First-principles data

- In-P bond-breaking step in wet etching of InP (modeled by the In(OH)₂(H₂O)-PH₂ cluster) by liquid water, 3 further explicit waters, in pure water, hydrolysis: ωB97M-V/SMD//B3LYP-D4 (remark: this method missed its lab check; no saddle was found, so a constrained structure stands in for it; includes the metal's uptake of water; the metal may hold too few waters) electronic energy of the second transition state relative to the separated reactants (In-P breaks) 61.3 kJ/mol
- breaking of the silicon-silicon bond in Si(SiH₃)₂F-SiH₃ (a molecular model of silicon) by the OH⁻ ion in water, 3 further explicit waters, etchant at 1 mol/L, associative path: ωB97M-V/SMD//B3LYP-D4 (remark: this method missed its lab check; no saddle was found, so a constrained structure stands in for it) electronic energy of the second transition state relative to the separated reactants (Si-Si breaks) -58.8 kJ/mol
- the aqueous cleavage of the Ge-S bond of GeH2(OH)-SGeH3 (a cluster model of GeS2) by water, 3 further explicit waters, in pure water, associative path: ωB97M-V/SMD//B3LYP-D4 (remark: this method missed its lab check; no saddle was found, so a constrained structure stands in for it) electronic energy of the second transition state relative to the separated reactants (Ge-S breaks) 45.6 kJ/mol
- Si–C acid hydrolysis by H₃O⁺(aq) in SiC or SiCO modeled as a Si(OH)₂F-CH₂SiH₃ cluster, 3 further explicit waters, etchant at 1 mol/L, direct path with no adduct: ωB97M-V/SMD//B3LYP-D4 (remark: this method missed its lab check; no saddle was found, so a constrained structure stands in for it; probably too high, as the hydronium must stay beside the bond) electronic energy of the second transition state relative to the separated reactants (Si-O forms, Si-C breaks and H transfer) 111.9 kJ/mol
- Si–C acid hydrolysis by H₃O⁺(aq) in SiC or SiCO modeled as a Si(OH)₃-CH₂SiH₃ cluster, 1 further explicit water, etchant at 1 mol/L, dissociative path: ωB97M-V/SMD//B3LYP-D4 (remark: this method missed its lab check; no saddle was found, so a constrained structure stands in for it; with so few waters the separated reactants lie too high, so the etchant seems too reactive) electronic energy of the second transition state relative to the separated reactants (Si-C breaks) 98.3 kJ/mol, electronic energy of the third transition state relative to the separated reactants (Si-O forms) 73.2 kJ/mol
- the aqueous cleavage of the Si-Si bond of SiH2(SiH3)-SiH3 (a cluster model of silicon) by HF2⁻, 3 further explicit waters, etchant at 1 mol/L, associative path: ωB97M-V/SMD//B3LYP-D4 (remark: this method missed its lab check; no saddle was found, so a constrained structure stands in for it) electronic energy of the second transition state relative to the separated reactants (Si-Si breaks) 57.5 kJ/mol
- Si–H bond oxidation in Si(OH)₃-H by aqueous HO₂⁻, 3 further explicit waters, etchant at 1 mol/L, multistep oxidation: ωB97M-V/SMD//B3LYP-D4 (remark: this method missed its lab check; probably too high, as this functional overestimates saddles with a long O-O bond) electronic energy of the second transition state relative to the separated reactants (H-O forms, Si-H breaks, O-O breaks and H transfer) -6.2 kJ/mol
- HF₂⁻-induced rupture of the Ge–Ge bond in the model SiGe cluster GeH(SiH₃)₂-GeH₃ in water, 3 further explicit waters, etchant at 1 mol/L, direct path with no adduct: ωB97M-V/SMD//B3LYP-D4 (remark: this method missed its lab check; no saddle was found, so a constrained structure stands in for it; a structure keeps a stray imaginary mode) electronic energy of the second transition state relative to the separated reactants (Ge-O forms and H transfer) 116.2 kJ/mol